Simulation summary

compound, symmetry, case, functional, remark, substitution energy [eV]
La2Zn3Ga4Sn, C222, "Lu on the La site (Lu_{La}), 1 in 6", hybrid DFT (HSE06), -, 1.34
Y6MoO12, R-3, "La on the Y site (La_{Y}), 1 in 12", DFT (PBEsol), -, 0.59
Ca4Al6O13, I-43m, "Rh on the Al site (Rh_{Al}), 1 in 12", DFT (PBEsol), -, 8.36
V3Mo4, R-3, "W on the Mo site (W_{Mo}) (next to 2 Mo and 6 V), 1 in 16", DFT (PBEsol), -, 0.06
RuRh5Al6, Immm, "Sn on the Al site (Sn_{Al}) (next to 6 Rh and 2 Ru), 1 in 12", rev-vdW-DF2, doubtful: it includes the strain energy of another functional's geometry, 2.90
La2Ni2GeAs, P-6m2, "Ce on the La site (Ce_{La}), 1 in 8", hybrid DFT (HSE06), doubtful: it includes the strain energy of another functional's geometry, 0.04
bcc Fe, -, "Al substitutional (Al_{Fe}), 1 in 32", DFT (r2SCAN), doubtful: it includes the strain energy of another functional's geometry, -0.97
β-Ge3N4, P63/m, "Zn substituting for Ge, 1 in 18", DFT (r2SCAN), -, 3.44
AgCrTeF2, P2/m, "Cl on the F site (Cl_{F}), 1 in 12", DFT (PBEsol), -, 2.24
SnGe2Si7, Imm2, "Co on the Si site (Co_{Si}) (site 4 of 7), 1 in 35", optPBE-vdW, doubtful: it includes the strain energy of another functional's geometry, 1.24
Ag2La4HgSn, Pmmm, "Sb on the Sn site (Sb_{Sn}), 1 in 4", SevenNet-l3i5 (machine-learned potential), -, -0.56
ZrNbAlC, P-3m1, "Ge on the Al site (Ge_{Al}), 1 in 8", TM, doubtful: it includes the strain energy of another functional's geometry, -0.65